Calculated properties

* diffusion of the interstitial H along the (112)[1-10] symmetric tilt grain boundary in C11b MoSi2: r²SCAN (remark: not checked against measurements) segregation energy from the same defect in bulk MoSi2 (negative if bound) -0.90 eV
* diffusion of the Si vacancy along the coincidence interface of tetragonal MoSi2(110) with Ta-terminated WC-type TaN(0001), 4:9 coincidence cell, rotation angle 0.1°, TaN strained by 2.8% and 2.5%: GGA-PBEsol (remark: the same calculation in r2SCAN missed its lab check; an idealized interface) segregation energy from the same defect in bulk MoSi2 (negative if bound) -1.38 eV
* diffusion of the Si self-interstitial along the coincidence interface of tetragonal MoSi2(110) with Si-terminated 3C-SiC(111), 4:9 coincidence cell, rotation angle 0.1°, SiC strained by -2% and -2.3%: RPBE (remark: the same calculation in r2SCAN missed its lab check; an idealized interface) segregation energy from the same defect in bulk MoSi2 (negative if bound) -2.52 eV
* diffusion of the interstitial C along the coincidence interface of tetragonal MoSi2(110) with bcc Ta(110), 3:7 interface supercell, azimuthal rotation 24.7°, misfit strain of 1.4% and -3.1% taken up by Ta: RPBE (remark: the same calculation in r2SCAN missed its lab check; an idealized interface; the defect probably lies lower away from the interface) segregation energy from the same defect in bulk MoSi2 (negative if bound) -4.53 eV